Within HSE06 ΔSCF on r2SCAN+rVV10 geometries, a Cl atom (bonded to Si of the surface) of reacted GeCl4 (split into Cl3Ge (on Si) and Cl (on Si)) on Si(100)(2×1) with 0.5 ML OH and 0.5 ML H paired on each dimer, with OH confined to one side of the row (coverage 0.85 per nm²) (remark: its lab check passed, but had no case like this; the surface is metastable, as it has a lower form; includes a rearrangement of the slab; other products may be lower) is found to have a Cl 2p3/2 binding energy (referenced to the vacuum level of the adsorbate-free surface, calibrated to one measured line) of 203.70 eV.
Within DD-RSH-CAM, a Be dopant on an Al site in ScAl7N8 in Cm (an ordered alloy, on the 2a site with 4 N neighbours at a mean 1.91 Å) is found to have a magnitude of the Be displacement from its lattice site for defect charge +1 of 0.64 Å.